hybrid DFT (HSE06) predicts that Si-site Zn in 4H-CSi in P63mc, hexagonal (4H polytype, charge -1, spin 1/2, on the hexagonal site of Si, about Cs symmetry, nucleus: C with 4 Si at 1.89 to 1.90 Å, 2.93 Å from the atom with the most spin, mean of 2 alike) has a ¹³C hyperfine A-tensor eigenvalue closest to zero of 5.02 MHz, a ¹³C hyperfine tensor eigenvalue with the second-largest absolute value of 5.29 MHz, a principal ¹³C hyperfine coupling constant of largest magnitude of 23.3 MHz and a core spin-polarisation contribution to the ¹³C Fermi contact term of -6.64 MHz.